First-principles data

r2SCAN predicts that TiGa2F8 in C2/m has a volume of 13 Å³/atom.